Calculated properties

Task: estimate the OFR2 result for HfZrTiSeS₅ (space group Cm, No. 8) (remark: doubtful: it includes the strain energy of another functional's geometry).
Answer: ΔE_mix vs. Cm HfZrTiS₆ and Cm HfZrTiSe₆ 1.244 meV/atom

Q: What does r²SCAN+D3(BJ) give for HfZrTiSe₅S (space group Cm, No. 8) (remark: doubtful: the cell and its end members may not have kept one structure)?
A: The ΔE_mix vs. Cm HfZrTiS₆ and Cm HfZrTiSe₆ is 5.197 meV/atom.